DFT results

compound & space group & case & theory & remark & result \\
\hline
wurtzite AlN & P63mc & O on N's site next to interstitial N & r2SCAN & the host may rearrange around O_N–N_i(+1) & ε(+1/0) − E$_v$ 1.19 eV \\
CuTiPSe5 & P-1 & Ti vacancy, site 2i at 0.23 0.5 0.5 & r²SCAN+rVV10 with HSE06 band edges & further charges may be stable & ε(+1/0) − E$_v$ 0.26 eV; E$_c$ − ε(+1/0) 0.67 eV; ε(0/-2) − E$_v$ 0.58 eV; E$_c$ − ε(0/-2) 0.35 eV; ε(-2/-3) − E$_v$ 0.93 eV; E$_c$ − ε(-2/-3) 0.00 eV \\